Simulation summary

Compound  Space group  System  Functional  Remark  Result
InHBr2  I4/mcm, no. 140  -  HSE06  -  calculated smallest direct gap 2.295 eV; polycrystalline shear modulus in the Voigt-Reuss-Hill approximation 5.57 GPa; Hill-averaged Young's modulus 14.71 GPa; stiffness matrix element C11 24.89 GPa; stiffness matrix element C12 14.72 GPa; stiffness matrix element C13 9.91 GPa
Mg2STe  Pmc2_1, no. 26  -  AM05  -  calculated band gap 2.14 eV
CI3F  Pnma, no. 62  on the lattice of CBr3F  PBEsol+D3(BJ)  -  hole effective mass (harmonic mean over directions) 0.541 m0
In4Al2N3As3  P3m1, no. 156  at 6 GPa  r2SCAN  -  mean density of states in a window of roughly ±0.4 eV centred on EF 0.100 states/eV per atom
KTmS2  R-3m, no. 166  -  HSE06  -  net spin moment 0.50 μB per atom
C10H4Cl2N2S  P-1  -  r2SCAN  -  hole effective mass (harmonic mean over directions) 2.005 m0
Hf4Fe4Cu2Rh2AlIn3  Fmm2  +1% biaxial strain in the (001) plane  HSE06  doubtful  net spin moment 0.33 μB per atom
BaAg2SnSe3Te  P1  -3% biaxial strain in the (001) plane, other dimensions held  r2SCAN  -  calculated smallest direct gap 0.375 eV
TaW2Cu  Fm-3m, no. 225  -  r2SCAN  -  theoretical density 16.39 g/cm^3; nearest-neighbor distance averaged over all atoms 2.721 Å; length of lattice vector a 6.284 Å; mean bond length between the Cu site and its 8 nearest neighbours 2.721 Å
CdGeO3  R-3c, no. 167  on the lattice of ZnGeO3  r2SCAN  -  CBM effective mass 0.24 m0
ZnNiO2  R3m  spins up-down-up-down  r2SCAN  -  net spin moment 0.00 μB per atom
Ru3Co3Ni  I4mm, no. 107  -4.5% biaxial strain in the (001) plane, other dimensions held  r2SCAN  doubtful  net spin moment 0.94 μB per atom
LuPt3Ge  P4mm, no. 99  -  HSE06  -  bulk modulus B 137 GPa
TiAgGa  P6_3/mmc, no. 194  +1% biaxial strain in the (0001) plane  PBEsol+DMFT  -  calculated band gap 0.00 eV
Nb3C4  Immm, no. 71  -  r2SCAN  -  elastic Debye temperature θD 572.6 K
Ce2STeH2  P-3m1, no. 164  -  WC  -  mean density of states in a window of roughly ±0.2 eV centred on EF 2.029 states/eV per atom; spin polarisation in the vicinity of the Fermi level 89.07 %; max. atomic spin moment ms 0.865 Bohr magnetons
C5H8BrIN2OS  P-1, no. 2  -  rVV10  -  formation energy per atom -0.34 eV/atom
EuCu  P6_3/mmc, no. 194  -  SevenNet-l3i5 (machine-learned potential)  without LO-TO splitting  top zone-centre optical mode 226 cm-1
Ag2FeCuP2O8  P-4, no. 81  +3% uniaxial strain along [001]  PBEsol+DMFT  -  largest local d moment surviving at long times in the paramagnet 3.826 Bohr magnetons; largest instantaneous d-electron local moment 3.850 Bohr magnetons
Tl3NaS2  P-4m2, no. 115  -  r2SCAN  -  formation energy per atom -0.49 eV/atom
Pb3NiO4  R-3c, no. 167  -  PBEsol  -  formation energy per atom -0.83 eV/atom
Mo3Ag4Cu  P2/m  -  r2SCAN  -  mean bond length between the Mo site and its 12 nearest neighbours 2.849 Å
Ag2HfSe3  C2/m, no. 12  -  r2SCAN  -  minimum first-shell distance around Hf 2.541 Å; largest Hf–ligand distance in the first coordination shell 3.265 Å
Cu2HgPbSeTe3  Cm, no. 8  -  SevenNet-0 (machine-learned potential)  -  polycrystalline shear modulus in the Voigt-Reuss-Hill approximation 6.96 GPa; Hill-averaged Young's modulus 19.69 GPa; Voigt-Reuss-Hill Poisson ratio ν_VRH 0.415; polycrystalline longitudinal elastic wave velocity vl 2.693 km/s; transverse sound velocity vt of the polycrystalline aggregate 1.026 km/s; elastic Debye temperature θD 109.9 K
HgZn7S7Se  P3m1  -  B3PW91  -  calculated band gap 1.54 eV
Be2SSe  I-42d, no. 122  -2% biaxial strain in the (100) plane  r2SCAN  doubtful  CBM effective mass 0.35 m0
KLi2InF6  R-3, no. 148  -  r2SCAN  -  calculated smallest direct gap 6.558 eV
LiCe2OsO6  P21/c  -  PBEsol  -  max. atomic spin moment ms 0.784 Bohr magnetons
Nb5Ag  Cmmm, no. 65  +1.6% uniaxial strain along [001]  TPSS  -  mean density of states in a window of roughly ±0.2 eV centred on EF 0.956 states/eV per atom
V3NbAl2N2  P3m1, no. 156  -  LDA  -  mean density of states in a window of roughly ±0.2 eV centred on EF 0.592 states/eV per atom
Bi4Se3  R-3m  on the lattice of Sb4Se3  rev-vdW-DF2  -  mean density of states in a window of roughly ±0.4 eV centred on EF 0.188 states/eV per atom
Y2MnPt9  I4/mmm, no. 139  -  PET-OMat-S (machine-learned potential)  not the ground state  softest optical mode frequency at q = 0 (negative if unstable) -27.14 cm-1